Computed values

| Crystal | Space group | Theory | Re ε_r at 633 nm wavelength | ε_2 at 633 nm |
|---|---|---|---|---|
| KNi(CO3)2 | No. 148 | r2SCAN+U | 2.2 | 1.1 |
| Sr2Cu4AgSb3 | No. 115 | DFT-r2SCAN | 5.1 | 16 |
| Nb5B2As | I4/mcm | DFT-r2SCAN | 3.4 | 22 |
| Sc2Nb2C3 | C2/m | DFT-r2SCAN | 4.1 | 14 |
| Sc8Ni2Ru | No. 12 | DFT-r2SCAN | 4.3 | 19 |
| LaCu2Al2 | No. 139 | DFT-r2SCAN | -3.6 | 8.9 |
| Mo3N2 | No. 167 | DFT-r2SCAN | 0.09 | 27 |
| Hf5O2N5 | No. 8 | DFT-r2SCAN | 5.2 | 3.3 |
| BaSrMg2 | P4/mmm | DFT-r2SCAN | -2.1 | 12 |
| TiV2C | No. 63 | DFT-r2SCAN | 7.1 | 22 |
| SrZnSn3 | No. 107 | DFT-r2SCAN | 3.9 | 25 |
| Nd2BiO2 | No. 139 | DFT-r2SCAN | 1.7 | 0.39 |